Simulation summary

## Bi3SbTe6 [R-3m]
GFN1-xTB (tight binding) results
atomic volume: 30.1 A^3/atom